First-principles data

| formula | case | method | remark | work of separation W_sep at the weakest plane [J m-2] |
|---|---|---|---|---|
| Mo/Mo via interface, bcc (001) on both sides, with 45.3 O atoms/nm² at the interface | listed in order from bottom to top, close-packed rows aligned in plane | RPBE | the same calculation in r2SCAN missed its lab check; an idealized interface; a lower structure may exist | 0.78 |